Compound; Space group; Theory; Formation energy from the elements [eV atom⁻¹]; experiment
V3InC2; P63/mmc; DFT (PBEsol); -0.50; -
TiRb₂Cl₆; P3̄m1; r²SCAN+SOC; -2.10; TiRb2Cl6 (Fm-3m): formation enthalpy = -1767 kJ/mol